MnNiGaSn in F-43m
functional: PBE
N(E) within ~0.2 eV of EF: 0.488 states/eV per atom
average electron speed at the Fermi level: 4.084 10⁵ m/s
spin polarization ratio near the Fermi energy: -13.56 %
largest local magnetic moment (spin contribution): 3.449 μB

ordered Ga0.5Al0.5N in P3m1
functional: GW (G0W0@PBE)
calculated band-gap energy: 4.05 eV

CoRu3 in Imm2, +3% uniaxial strain along [010], other dimensions held
functional: PBE+rVV10L
net spin moment: 0.19 μB/atom

GaSb in F-43m, on the lattice of InSb
functional: PET-MAD-S 1.6 (machine-learned potential)
shear modulus (VRH average): 25.29 GPa
E_VRH: 56.23 GPa
c11: 51.14 GPa
c12: 10.63 GPa
c44: 29.34 GPa
ν (Hill average): 0.112
lab value: unstrained GaSb (phase not stated): shear modulus = 34.2 GPa (isotropic average); unstrained GaSb (sphalerite, F-43m): Young's modulus = 76 GPa, Poisson's ratio = 0.3

Pb2Sr2O3S in Fmm2
functional: rev-vdW-DF2
V/N: 21.2 A^3/atom

LiHgAs3O6 in R3
functional: PBEsol
compression modulus: 23 GPa

HfVSi4 in Amm2
functional: r2SCAN
remark: doubtful: it includes the strain energy of another functional's geometry
E_f: -0.38 eV atom⁻¹

ordered Ge0.5Sn0.5O2 in P6_3mc, on the lattice of GeTiO4
functional: r2SCAN
mean nearest-neighbour distance: 1.705 Å
average distance from the Sn site to its 4 nearest neighbors: 1.852 Å